Calculated properties

LAK on r²SCAN geometries run on ZnTe (F-43m) with P on 1.56% of the Te sites (2.8×10²⁰ cm⁻³), periodic array of neutral dopants, at the undoped r2SCAN+rVV10 lattice, no spin-orbit coupling (remark: not checked against measurements) finished: distance of EF below the VB edge (undoped host, equal number of holes, jellium countercharge) = 0.102 eV
HSE06 on r²SCAN geometries run on bulk InP (F-43m) in which 3.12% of the indium sites are occupied by calcium (impurity density 6.1×10²⁰ cm⁻³), periodically arranged neutral impurities, cell dimensions from r2SCAN+rVV10 for the undoped crystal, no spin-orbit interaction (remark: not checked against measurements) finished: distance of EF below the VB edge = 0.160 eV, CBM position above EF = 1.599 eV
r²SCAN run on bulk InAs (F-43m) in which 1.56% of the indium sites are occupied by calcium (impurity density 2.8×10²⁰ cm⁻³), periodically arranged neutral impurities, cell dimensions from r2SCAN+rVV10 for the undoped crystal, no spin-orbit interaction (remark: not checked against measurements) finished: distance of EF below the VB edge = 0.104 eV, CBM position above EF = 0.282 eV